Computed values

* RbSr2O6I [R-3, rhombohedral]: r2SCAN+D4 electron effective mass 0.56 electron masses
* Mg3HgS4 [Cmmm]: PET-OMat-S (machine-learned potential) (remark: doubtful: the cell is unstable against strain in DFT) shear modulus (Hill average) 24.70 GPa, Young's modulus (Hill average) 66.58 GPa, Poisson's ratio (Hill average) 0.348, longitudinal speed of sound in a polycrystal 4.910 km/s, transverse speed of sound in a polycrystal 2.372 km/s, elastic Debye temperature 297.5 K